DFT (r2SCAN) gives the (111) tetragonal Ca₂SbH surface in P4/nmm a specific surface energy of 0.58 J/m2. the study of a defect (r2SCAN, against HSE06's band edges) predicts that interstitial H in Sr2SnO4 in Cmce has a ΔEf of the defect at midgap under optimal growth conditions for its formation of 0.47 eV. hybrid DFT (HSE06) predicts that cubic Ni₁₆Ti₇GeO₃₂ in P4̄3m has a calculated VBM–CBM gap of 4.30 eV. DFT (r2SCAN) gives a neutral Ta vacancy (V_Ta) in M-type gadolinium orthotantalate a ΔM_tot per vacancy of 1 μ_B. the study of adsorption in HSE06+D4 (starting from r2SCAN+rVV10's structures) gives the (010) monoclinic AgHC₂O₂ surface in P2₁/c (slab: large) a CO adsorption energy (HSE06+D4) of -0.37 eV. r2SCAN+rVV10, against HSE06's band edges gives N on O's site in SnO in Pmn21 an acceptor ionisation energy (EA − EV) of 0.27 eV and a deepest defect transition level, from the nearer of the VBM and CBM of 0.27 eV. DFT (r2SCAN) gives orthorhombic ordered Hf₂.₅Zr₁.₅N in Ibam a mean atomic volume of 18.6 A^3/atom. DFT (r2SCAN) predicts that the (100) surface of SrCu4Sn2 in I4/mcm (remark: on (100), C next to Cu and Sr, H to Cu) has a r²SCAN co-adsorption energy of adjacent CH₄ fragments of 0.48 eV.